Relaxed structures from a DFT study of these cases, among others:
- the reaction Co(acac)* + F* + Hacac(g) → Co(acac)2* + HF(g) at a top Co atom (originally bonded to 5 F) on CoF2(110)
- the reaction Co(acac)2* → Co vacancy + Co(acac)2(g) at a top Co atom (originally bonded to 5 F) on CoF2(110)
- the reaction Co* + 2 F* → Co vacancy + CoF2(g) at a top Co atom (originally bonded to 5 F) on CoF2(110)
- the reaction Co* + 2 F* + 2 Hacac(g) → Co vacancy + Co(acac)2(g) + 2 HF(g) at a top Co atom (originally bonded to 5 F) on CoF2(110)
- the vacancy left by removing a top Co atom (originally bonded to 5 F) and 2 F on CoF2(110)
- the etch reaction CoF2(s) + 2 Hacac(g) → Co(acac)2(g) + 2 HF(g) of bulk CoF2 (P42/mnm)
- the reaction Co(acac)* + F* + Sn(acac)2(g) → Co(acac)2* + SnF(acac)(g) at a top Co atom (originally bonded to 5 F) on CoF2(110)
- the reaction Co* + 2 F* + 2 Sn(acac)2(g) → Co vacancy + Co(acac)2(g) + 2 SnF(acac)(g) at a top Co atom (originally bonded to 5 F) on CoF2(110)

They can include metastable forms and reference structures, such as a clean host or a free molecule. Learned potentials proposed many of the starting structures, and made any amorphous part.

A slab (C10Co36F70H14O4), relaxed in r2SCAN+rVV10 with the first 30 atoms held:
134
Lattice="11.5765 0 0 -4.1447 10.8092 0 0 0 27.5" pbc="T T F"
F 0.19 0.276 6.003
F 9.145 2.075 6.001
F 6.523 3.876 6
F 3.904 5.678 6.001
F 1.286 7.481 6.003
F -1.335 9.284 6.003
F 6.504 1.039 6.898
F 3.883 2.842 6.898
F 1.262 4.644 6.903
F -1.357 6.446 6.908
F 7.601 8.246 6.908
F 4.981 10.047 6.903
Co 10.297 0.946 7.121
Co 7.676 2.747 7.12
Co 5.057 4.548 7.12
Co 2.437 6.349 7.122
Co -0.183 8.152 7.122
Co -2.804 9.954 7.122
Co 4.515 0.954 7.244
Co 1.894 2.757 7.248
Co 2.992 9.961 7.248
F 2.507 0.842 7.344
F -0.114 2.643 7.347
F 8.842 4.444 7.35
Co -0.726 4.559 7.258
F 6.224 6.244 7.349
Co 8.232 6.361 7.263
F 3.605 8.045 7.347
Co 5.613 8.161 7.257
F 0.984 9.848 7.343
F 8.841 1.634 8.486
F 6.223 3.44 8.485
F 3.608 5.229 8.476
F 0.971 7.032 8.481
F -1.642 8.832 8.474
F 7.316 10.652 8.487
F 4.549 1.005 9.216
F 1.911 2.82 9.212
F -0.735 4.603 9.246
F 5.694 8.177 9.222
F 3.027 10.036 9.201
F 8.257 6.38 9.26
F 2.025 0.131 10.331
F -0.619 1.935 10.338
F 3.114 7.328 10.263
F 0.499 9.145 10.314
F 8.35 3.733 10.355
F 5.753 5.535 10.383
Co 4.254 8.956 10.416
Co 3.146 1.776 10.476
Co 8.932 1.769 10.47
Co 0.48 3.592 10.509
Co 6.323 3.58 10.464
Co 3.687 5.377 10.453
Co 1.076 7.175 10.47
Co -1.54 8.97 10.451
Co 1.621 10.78 10.494
Co 7.413 10.781 10.468
F 6.894 1.615 10.601
F 4.283 3.417 10.598
F 1.636 5.21 10.599
Co 9.475 5.373 10.574
F -0.96 7.009 10.633
Co 6.902 7.157 10.58
F 7.999 8.819 10.572
F 5.368 10.61 10.633
F 1.665 2.47 11.674
F 5.411 7.937 11.727
F 2.829 9.638 11.674
F 4.382 0.761 11.771
F -0.927 4.347 11.875
F 8.111 6.075 11.893
F 3.774 5.591 12.434
F -1.403 9.133 12.433
F 0.081 0.123 12.489
F 9.076 1.992 12.475
F 6.444 3.704 12.509
F 1.223 7.362 12.468
F 7.556 8.249 13.235
F 6.641 0.821 13.294
F 3.685 2.87 13.275
F 1.244 4.552 13.453
Co 1.746 2.617 13.618
Co 2.885 9.698 13.626
F 4.906 9.957 13.563
Co 4.604 1.067 13.729
Co 4.91 4.4 13.694
F -1.401 6.431 13.707
Co 5.596 8.045 13.68
Co -2.822 9.867 13.736
Co 10.194 0.809 13.806
Co 7.559 2.541 13.751
Co -0.19 8.115 13.803
Co -0.807 4.46 13.883
F 6.108 6.112 13.915
Co 2.362 6.216 13.852
Co 8.161 6.413 13.921
F -0.195 2.436 13.999
F 2.508 0.814 14.088
F 3.617 7.903 14.126
F 0.952 9.885 14.095
F 5.667 2.605 14.679
O 8.692 4.396 14.669
F -1.551 8.978 14.939
F 8.72 1.521 14.964
F 3.604 5.102 14.954
F 1.068 7.16 14.989
O 7.189 10.349 15.004
O -0.13 4.488 15.716
O 7.747 7.451 15.652
H 6.472 5.046 15.825
C 8.482 4.311 15.977
C 7.354 10.387 16.301
H 6.607 3.395 16.425
H 0.218 1.663 16.535
C 7.066 4.386 16.454
H -1.453 6.962 16.592
C 8.319 8.075 16.586
H 10.129 1.154 16.713
C -0.724 4.283 16.801
C 9.455 4.156 16.94
C 11.159 0.878 16.956
C 7.901 9.36 17.04
C -2.117 7.431 17.317
H 7.027 4.752 17.479
H 1.111 3.869 17.807
H -1.555 8.158 17.899
H -0.287 0.845 18.035
H 9.089 4.048 17.953
C 0.127 4.274 18.037
H -2.5 6.652 17.981
H -3.374 9.619 18.047
H 0.272 5.312 18.353
H -0.335 3.726 18.856

A slab (C10Co36F70H14O4), relaxed in r2SCAN+rVV10 with the first 30 atoms held:
134
Lattice="11.5765 0 0 -4.1447 10.8092 0 0 0 27.5" pbc="T T F"
F 0.19 0.276 6.003
F 9.145 2.075 6.001
F 6.523 3.876 6
F 3.904 5.678 6.001
F 1.286 7.481 6.003
F -1.335 9.284 6.003
F 6.504 1.039 6.898
F 3.883 2.842 6.898
F 1.262 4.644 6.903
F -1.357 6.446 6.908
F 7.601 8.246 6.908
F 4.981 10.047 6.903
Co 10.297 0.946 7.121
Co 7.676 2.747 7.12
Co 5.057 4.548 7.12
Co 2.437 6.349 7.122
Co -0.183 8.152 7.122
Co -2.804 9.954 7.122
Co 4.515 0.954 7.244
Co 1.894 2.757 7.248
Co 2.992 9.961 7.248
F 2.507 0.842 7.344
F -0.114 2.643 7.347
F 8.842 4.444 7.35
Co -0.726 4.559 7.258
F 6.224 6.244 7.349
Co 8.232 6.361 7.263
F 3.605 8.045 7.347
Co 5.613 8.161 7.257
F 0.984 9.848 7.343
F 8.842 1.635 8.486
F 6.223 3.441 8.484
F 3.608 5.229 8.477
F 0.971 7.032 8.482
F -1.642 8.833 8.474
F 7.316 10.652 8.486
F 4.548 1.004 9.216
F 1.911 2.819 9.212
F -0.735 4.603 9.246
F 5.693 8.177 9.222
F 3.026 10.035 9.202
F 8.257 6.38 9.26
F 2.025 0.131 10.333
F -0.618 1.935 10.338
F 3.113 7.328 10.265
F 0.499 9.145 10.315
F 8.351 3.733 10.356
F 5.752 5.535 10.383
Co 4.253 8.957 10.416
Co 3.146 1.775 10.477
Co 8.932 1.769 10.47
Co 0.48 3.592 10.509
Co 6.322 3.58 10.463
Co 3.687 5.377 10.453
Co 1.076 7.175 10.47
Co -1.54 8.969 10.451
Co 1.62 10.781 10.494
Co 7.413 10.781 10.468
F 6.895 1.614 10.598
F 4.282 3.418 10.596
F 1.636 5.21 10.6
Co 9.474 5.373 10.574
F -0.96 7.009 10.633
Co 6.901 7.157 10.58
F 7.999 8.819 10.571
F 5.369 10.61 10.632
F 1.667 2.472 11.675
F 5.411 7.94 11.727
F 2.829 9.64 11.676
F 4.385 0.764 11.772
F -0.928 4.346 11.876
F 8.112 6.077 11.891
F 3.774 5.59 12.433
F -1.402 9.132 12.433
F 0.083 0.124 12.488
F 9.077 1.987 12.473
F 6.441 3.703 12.507
F 1.222 7.363 12.468
F 7.557 8.252 13.234
F 6.645 0.824 13.3
F 3.686 2.872 13.276
F 1.244 4.554 13.454
Co 1.748 2.619 13.619
Co 2.887 9.699 13.628
F 4.906 9.959 13.565
Co 4.607 1.07 13.733
Co 4.912 4.402 13.695
F -1.399 6.429 13.708
Co 5.597 8.047 13.68
Co -2.82 9.869 13.735
Co 10.197 0.809 13.806
Co 7.562 2.546 13.751
Co -0.189 8.116 13.803
Co -0.807 4.459 13.883
F 6.109 6.114 13.912
Co 2.363 6.217 13.851
Co 8.162 6.415 13.92
F -0.194 2.438 13.998
F 2.509 0.816 14.088
F 3.619 7.903 14.126
F 0.956 9.888 14.098
F 5.669 2.609 14.682
O 8.686 4.396 14.669
F -1.549 8.98 14.937
F 8.726 1.526 14.963
F 3.605 5.104 14.954
F 1.068 7.162 14.99
O 7.191 10.35 15.004
O -0.136 4.483 15.719
O 7.749 7.454 15.652
H 6.466 5.053 15.822
C 8.474 4.314 15.977
C 7.359 10.39 16.301
H 6.597 3.406 16.432
H 0.221 1.667 16.531
C 7.059 4.395 16.455
H -1.454 6.956 16.588
C 8.323 8.078 16.585
H 10.133 1.156 16.715
C -0.732 4.28 16.803
C 9.446 4.157 16.941
C 11.164 0.881 16.955
C 7.906 9.363 17.039
C -2.112 7.434 17.313
H 7.022 4.768 17.477
H 1.102 3.868 17.811
H -1.542 8.163 17.885
H -0.279 0.849 18.034
H 9.079 4.053 17.954
C 0.117 4.271 18.041
H -2.494 6.662 17.986
H -3.368 9.622 18.047
H 0.259 5.308 18.36
H -0.345 3.719 18.858

A slab (C10Co36F70H14O4), relaxed in r2SCAN+rVV10 with the first 30 atoms held:
134
Lattice="11.5765 0 0 -4.1447 10.8092 0 0 0 27.5" pbc="T T F"
F 0.19 0.276 6.003
F 9.145 2.075 6.001
F 6.523 3.876 6
F 3.904 5.678 6.001
F 1.286 7.481 6.003
F -1.335 9.284 6.003
F 6.504 1.039 6.898
F 3.883 2.842 6.898
F 1.262 4.644 6.903
F -1.357 6.446 6.908
F 7.601 8.246 6.908
F 4.981 10.047 6.903
Co 10.297 0.946 7.121
Co 7.676 2.747 7.12
Co 5.057 4.548 7.12
Co 2.437 6.349 7.122
Co -0.183 8.152 7.122
Co -2.804 9.954 7.122
Co 4.515 0.954 7.244
Co 1.894 2.757 7.248
Co 2.992 9.961 7.248
F 2.507 0.842 7.344
F -0.114 2.643 7.347
F 8.842 4.444 7.35
Co -0.726 4.559 7.258
F 6.224 6.244 7.349
Co 8.232 6.361 7.263
F 3.605 8.045 7.347
Co 5.613 8.161 7.257
F 0.984 9.848 7.343
F 8.875 1.686 8.493
F 6.253 3.485 8.495
F 3.639 5.284 8.493
F 1.005 7.078 8.481
F -1.622 8.874 8.484
F 7.353 10.683 8.495
F 4.494 0.922 9.218
F 1.889 2.722 9.2
F -0.794 4.565 9.22
F 5.64 8.102 9.25
F 2.987 9.934 9.204
F 8.192 6.348 9.272
Co 0.519 3.601 10.417
F 1.659 5.218 10.431
F 0.516 9.144 10.441
F 2.027 0.142 10.486
F 6.893 1.624 10.48
Co 3.159 1.786 10.499
Co 8.929 1.777 10.481
F -0.593 1.946 10.488
F 4.282 3.413 10.479
Co 6.316 3.581 10.49
F 8.361 3.765 10.511
Co 3.7 5.369 10.486
F 5.751 5.559 10.529
F -0.956 7.025 10.492
Co 1.088 7.171 10.464
F 3.142 7.349 10.496
F 8.008 8.825 10.541
Co -1.535 8.974 10.46
Co 4.297 8.98 10.482
F 5.395 10.629 10.465
Co 1.633 10.797 10.495
Co 7.414 10.779 10.486
Co 9.465 5.422 10.571
Co 6.89 7.187 10.631
F 1.845 2.79 11.702
F -0.752 4.469 11.745
F 3.06 9.995 11.686
F 4.456 0.902 11.789
F 8.284 6.427 11.948
F 5.585 8.153 11.88
F 0.999 6.969 12.448
F 8.844 1.651 12.479
F 6.239 3.458 12.482
F 3.589 5.203 12.482
F -1.559 8.899 12.476
F 7.31 10.64 12.498
F 1.068 9.632 13.255
F 2.224 0.884 13.416
Co 1.867 2.807 13.649
F 8.799 4.252 13.64
F 6.199 6.122 13.565
F 3.439 7.972 13.579
Co 2.986 9.933 13.633
Co -0.803 4.469 13.694
Co -2.755 9.934 13.731
Co 4.293 0.634 13.766
Co 10.206 0.86 13.823
F -0.182 2.537 13.769
Co 7.565 2.625 13.849
Co 5.001 4.432 13.849
Co 2.366 6.276 13.829
Co -0.136 8.124 13.761
F -1.271 6.378 13.933
Co 5.438 7.943 13.875
Co 8.214 6.265 14.011
F 4.929 9.976 14.002
F 6.328 0.895 14.08
F 3.803 2.665 14.07
F 1.18 4.612 14.079
O -2.989 8.261 14.822
F -0.816 9.927 14.761
F 8.92 1.77 15.02
F 6.27 3.517 15.024
F 3.753 5.477 14.981
F 1.177 7.389 15.003
O 7.447 10.765 15.019
O 5.898 7.779 15.692
O 7.94 5.74 15.84
C -2.757 8.461 16.083
H -1.515 6.705 16.234
C 7.462 10.522 16.283
H 3.339 7.538 16.421
C 5.41 7.123 16.678
C 7.248 5.42 16.847
C -1.754 7.604 16.787
C -3.348 9.492 16.817
H 9.751 0.552 16.854
H -0.843 8.204 16.886
H -0.483 1.653 16.988
H 7.746 3.371 17.005
C 10.801 0.613 17.154
C 4.091 7.598 17.212
C 6.066 6.053 17.282
H 4.183 8.648 17.503
C 7.779 4.258 17.641
H -2.095 7.347 17.791
H 8.826 4.445 17.888
H -3.203 9.477 17.888
H 5.585 5.616 18.146
H 3.748 7.013 18.063
H 10.903 0.36 18.207
H 7.214 4.076 18.553

A slab (C10Co36F70H14O4), relaxed in r2SCAN+rVV10 with the first 30 atoms held:
134
Lattice="11.5765 0 0 -4.1447 10.8092 0 0 0 27.5" pbc="T T F"
F 0.19 0.276 6.003
F 9.145 2.075 6.001
F 6.523 3.876 6
F 3.904 5.678 6.001
F 1.286 7.481 6.003
F -1.335 9.284 6.003
F 6.504 1.039 6.898
F 3.883 2.842 6.898
F 1.262 4.644 6.903
F -1.357 6.446 6.908
F 7.601 8.246 6.908
F 4.981 10.047 6.903
Co 10.297 0.946 7.121
Co 7.676 2.747 7.12
Co 5.057 4.548 7.12
Co 2.437 6.349 7.122
Co -0.183 8.152 7.122
Co -2.804 9.954 7.122
Co 4.515 0.954 7.244
Co 1.894 2.757 7.248
Co 2.992 9.961 7.248
F 2.507 0.842 7.344
F -0.114 2.643 7.347
F 8.842 4.444 7.35
Co -0.726 4.559 7.258
F 6.224 6.244 7.349
Co 8.232 6.361 7.263
F 3.605 8.045 7.347
Co 5.613 8.161 7.257
F 0.984 9.848 7.343
F 8.842 1.636 8.486
F 6.224 3.441 8.485
F 3.609 5.229 8.476
F 0.971 7.032 8.482
F -1.642 8.832 8.474
F 7.316 10.653 8.487
F 4.55 1.008 9.215
F 1.911 2.825 9.211
F -0.734 4.607 9.247
F 5.698 8.179 9.222
F 3.03 10.038 9.2
F 8.26 6.383 9.261
F 2.025 0.133 10.327
F -0.619 1.938 10.338
F 3.117 7.329 10.26
F 0.5 9.147 10.311
F 8.352 3.735 10.355
F 5.755 5.536 10.383
Co 4.257 8.958 10.414
Co 3.145 1.778 10.473
Co 8.932 1.772 10.471
Co 0.48 3.596 10.51
Co 6.324 3.581 10.464
Co 3.689 5.379 10.452
Co 1.079 7.179 10.47
Co -1.538 8.973 10.45
Co 1.622 10.782 10.49
Co 7.414 10.784 10.469
F 6.896 1.616 10.601
F 4.284 3.419 10.599
F 1.637 5.213 10.601
Co 9.476 5.376 10.577
F -0.957 7.013 10.643
Co 6.904 7.158 10.582
F 8.001 8.821 10.576
F 5.37 10.613 10.635
F 1.663 2.468 11.672
F 5.409 7.935 11.726
F 2.831 9.639 11.67
F 4.381 0.762 11.765
F -0.926 4.349 11.876
F 8.111 6.075 11.895
F 3.775 5.59 12.435
F -1.405 9.138 12.432
F 0.081 0.124 12.491
F 9.073 1.992 12.477
F 6.442 3.7 12.51
F 1.231 7.367 12.468
F 7.55 8.244 13.24
F 6.636 0.82 13.291
F 3.678 2.866 13.273
F 1.242 4.545 13.452
Co 1.74 2.609 13.616
Co 2.888 9.7 13.62
F 4.907 9.949 13.56
Co 4.599 1.064 13.723
Co 4.907 4.394 13.694
F -1.407 6.425 13.72
Co 5.588 8.034 13.68
Co -2.829 9.861 13.736
Co 10.19 0.806 13.808
Co 7.556 2.54 13.756
Co 2.359 6.209 13.849
Co -0.19 8.117 13.795
Co -0.811 4.458 13.886
F 6.104 6.104 13.918
Co 8.158 6.407 13.928
F -0.2 2.432 14
F 2.505 0.805 14.085
F 3.607 7.902 14.129
F 0.947 9.878 14.077
F 5.659 2.599 14.677
O 8.685 4.386 14.673
F -1.574 8.947 14.931
F 8.71 1.507 14.965
F 3.599 5.096 14.954
F 1.038 7.119 14.98
O 7.185 10.35 15.005
O -0.134 4.475 15.72
O 7.729 7.443 15.658
H 6.472 5.054 15.845
C 8.475 4.301 15.982
C 7.347 10.383 16.303
H 6.592 3.389 16.403
H 0.212 1.659 16.547
C 7.06 4.374 16.459
H -1.455 6.979 16.59
C 8.304 8.067 16.59
H 10.121 1.15 16.714
C -0.728 4.275 16.804
C 9.449 4.149 16.944
C 11.15 0.872 16.96
C 7.89 9.354 17.041
C -2.133 7.421 17.32
H 7.021 4.714 17.492
H 1.132 3.958 17.801
H -1.585 8.141 17.924
H -0.302 0.833 18.041
H 9.085 4.044 17.958
C 0.117 4.269 18.044
H -2.512 6.621 17.96
H -3.387 9.612 18.05
H 0.17 5.296 18.421
H -0.305 3.643 18.828
